According to r2SCAN+rVV10, the reaction MoO2Cl2 → MoO2Cl* + Cl* at a full inhibitor layer of benzotriazole (bound by benzotriazole → C6H4N3* + ½ H2; 5.0 per nm²) on bare TiN(100) surface (1.78 nm² cell) (remark: its electronic state is in doubt) has an interatomic distance between the reacting molybdenum and chlorine atoms at the transition state of 2.90 Å and an interatomic distance between the reacting chlorine and titanium atoms at the transition state of 2.94 Å.